{"formula": "monoclinic CoPt2Ni", "sg": "C2/m, No. 12", "xc": "DFT-r2SCAN", "density of states within about 0.4 eV of the Fermi level [states/eV per atom]": 0.779, "spin polarisation near the Fermi level [%]": -57.09, "largest spin moment on one atom [μB]": 2.212}
{"formula": "trigonal Ta4Se3S5", "sg": "P3m1, No. 156", "case": "on the lattice of Pd4Se3S5", "xc": "r²SCAN+rVV10", "density of states within about 0.4 eV of the Fermi level [states/eV per atom]": 0.600}
{"formula": "ZrNb2ReS8", "sg": "P3m1", "case": "+1.6% biaxial strain in the (0001) plane, other dimensions held", "xc": "DFT (LDA)", "density of states within about 0.4 eV of the Fermi level [states/eV per atom]": 0.620, "largest spin moment on one atom [μB]": 0.000}
{"formula": "monoclinic Ca2La4Co3Ni", "sg": "Cm, No. 8", "xc": "vdW-DF-cx", "density of states within about 0.4 eV of the Fermi level [states/eV per atom]": 1.202}
{"formula": "tetragonal MgRhN", "sg": "P4_2/mmc, No. 131", "xc": "DFT-HSE06", "density of states within about 0.4 eV of the Fermi level [states/eV per atom]": 0.284}
{"formula": "monoclinic SrZnIn", "sg": "C2/m, No. 12", "xc": "r²SCAN+SOC", "density of states within about 0.4 eV of the Fermi level [states/eV per atom]": 0.469}
{"formula": "orthorhombic WMo2Mn", "sg": "Imm2, No. 44", "xc": "r²SCAN+rVV10", "density of states within about 0.4 eV of the Fermi level [states/eV per atom]": 0.931}
{"formula": "monoclinic YPbGe", "sg": "Pm, No. 6", "xc": "vdW-DF3-opt1", "remark": "doubtful", "density of states within about 0.4 eV of the Fermi level [states/eV per atom]": 0.473}
{"formula": "orthorhombic TaNb3V4Al4", "sg": "Pmm2, No. 25", "xc": "WC", "density of states within about 0.4 eV of the Fermi level [states/eV per atom]": 0.888}
{"formula": "LaRhSi3", "sg": "Fmm2", "xc": "DFT-PBEsol", "density of states within about 0.4 eV of the Fermi level [states/eV per atom]": 0.338, "highest zone-centre vibration of the computed cell [cm⁻¹]": 408.0}
{"formula": "monoclinic Zr3TiP2Se4", "sg": "Pm, No. 6", "xc": "r²SCAN+D3(BJ)", "density of states within about 0.4 eV of the Fermi level [states/eV per atom]": 0.347, "highest zone-centre vibration of the computed cell [cm⁻¹]": 384.6, "energy of mixing from Ti2PSe2 and Zr2PSe2 in the R-3m structure [meV/atom]": 15.95}
{"formula": "monoclinic BaSrPd2Ag", "sg": "C2, No. 5", "xc": "GAM", "density of states within about 0.4 eV of the Fermi level [states/eV per atom]": 0.445, "energy of mixing from Sr2Pd2Ag and Ba2Pd2Ag in the Immm structure [meV/atom]": 4.110}